First-principles data

Q: What does vdW-DF3-opt2 give for Mg2Al2Se3Te2 (P-3m1)?
A: The electron effective mass is 0.30 mₑ.

Task: estimate the PET-OMat-S (machine-learned potential) result for monoclinic ZnGaSnBi3 (#5).
Answer: Γ-point frequency of the computational cell's topmost phonon branch 164.4 cm-1